Calculated properties

PBEsol gives CdZn2O3 (Cmc21) (remark: doubtful: the gap is so narrow that the bands may be inverted) a hole effective mass (harmonic mean over directions) of 0.172 m0.